{"compound": "NbTaLiNaO6", "space_group": "R3", "method": "SCAN", "remark": "doubtful: it includes the strain energy of another functional's geometry", "energy of mixing from Li2TaNbO6 and Na2TaNbO6 in the R3 structure [meV/atom]": 16.60}